Simulation summary

Within r²SCAN, SnPbSi2CGe3 in Pm, monoclinic is found to have a mean nearest-neighbour (NN) separation for silicon of 2.112 Å and a mean nearest-neighbour (NN) separation for lead of 2.363 Å.